First-principles data

| Formula | Symmetry | expt. | Functional | Result |
|---|---|---|---|---|
| BeLiN | P2_1/c, monoclinic | - | r2SCAN meta-GGA | volumetric mass density 1.97 g/cm3; decomposition energy ΔEd (compound minus competing phases) -84 meV/atom; E_coh per atom 4.39 eV atom⁻¹ |
| AlInAu | P4/nmm, tetragonal | - | r2SCAN meta-GGA | volumetric mass density 9.10 g/cm3; decomposition energy ΔEd (compound minus competing phases) 22 meV/atom; E_coh per atom 3.51 eV atom⁻¹; density of states at the Fermi energy 0.28 per eV per atom |
| LaF3 | P6_3/mmc, hexagonal | LaF3 (P-3c1): density = 6 g/cm³, cohesive energy = 6.13 eV per atom (heats of formation) | r2SCAN meta-GGA | volumetric mass density 5.91 g/cm3; decomposition energy ΔEd (compound minus competing phases) 19 meV/atom; E_coh per atom 6.13 eV atom⁻¹ |
| ScV2O6 | P-1 | - | r2SCAN+U | volumetric mass density 4.00 g/cm3; decomposition energy ΔEd (compound minus competing phases) 59 meV/atom |
| Cu2GaO2(BO3) | P21/c | - | r2SCAN+U | volumetric mass density 5.55 g/cm3; decomposition energy ΔEd (compound minus competing phases) 11 meV/atom |
| Pd7Se4 | P21212 | density = 9.39 g/cm³ (annealed at 405 C) | r2SCAN meta-GGA | volumetric mass density 9.12 g/cm3; decomposition energy ΔEd (compound minus competing phases) -6 meV/atom; E_coh per atom 3.83 eV atom⁻¹; density of states at the Fermi energy 0.44 per eV per atom |
| Ir5Ta3 | Cmmm, orthorhombic | - | r2SCAN+rVV10 | volumetric mass density 20.41 g/cm3; decomposition energy ΔEd (compound minus competing phases) 50 meV/atom; E_coh per atom 8.53 eV atom⁻¹; density of states at the Fermi energy 0.53 per eV per atom |
| Y3HgS | Pnma | - | r2SCAN meta-GGA | volumetric mass density 6.43 g/cm3; decomposition energy ΔEd (compound minus competing phases) 30 meV/atom; E_coh per atom 4.34 eV atom⁻¹; density of states at the Fermi energy 0.58 per eV per atom |
| OsTb3B7 | Cmcm, orthorhombic | - | r2SCAN meta-GGA | volumetric mass density 9.46 g/cm3; decomposition energy ΔEd (compound minus competing phases) -10 meV/atom; density of states at the Fermi energy 0.14 per eV per atom |
| CaBr4 | C2/m, monoclinic | - | r2SCAN meta-GGA | volumetric mass density 3.37 g/cm3; E_coh per atom 2.84 eV atom⁻¹ |
| Ba4Sr8Ca | R-3m | - | r2SCAN+rVV10 | volumetric mass density 2.95 g/cm3; decomposition energy ΔEd (compound minus competing phases) 31 meV/atom; E_coh per atom 2.04 eV atom⁻¹; density of states at the Fermi energy 1.18 per eV per atom |
| VTiC2 | R-3m, rhombohedral | - | DFT (PBEsol) | volumetric mass density 5.51 g/cm3; decomposition energy ΔEd (compound minus competing phases) 20 meV/atom; density of states at the Fermi energy 0.39 per eV per atom |